BLYP run on Pb4SnS2Te3(11-20) surface in No. 166, thickness t = 6.6 Å finished: computed band gap = 0.00 eV
DFT-PBEsol run on C, B substituting for C in a sheet, 12.5% B finished: work function = 5.51 eV
DFT-PBE run on SnGe2SeTe2(11-20) surface in No. 156, thickness t = 6.4 Å (remark: doubtful: the cell's symmetry or starting geometry may have kept it from a lower structure) finished: distance between the film's outermost nuclei = 4.210 Å, shortest distance between two atoms = 2.564 Å
DFT-PBEsol run on pyrite-type palladium diarsenide finished: density of states within about 0.4 eV of the Fermi level = 0.241 states/eV per atom
DFT-r2SCAN run on VCoNiSi6 in I4mm (remark: doubtful: it includes the strain energy of another functional's geometry) finished: formation energy = -0.30 eV per atom
DFT-PBE run on TiNbN2(11-20) surface in No. 187, thickness t = 4.4 Å finished: surface energy = 2.52 J/m²
DFT-PBEsol run on Pb3Se2Te in No. 15 finished: volume = 29.9 Å³ per atom
DFT-PBE run on zinc-blende indium nitride(1 1 0) surface, thickness t = 3.5 Å finished: ionization potential = 5.40 eV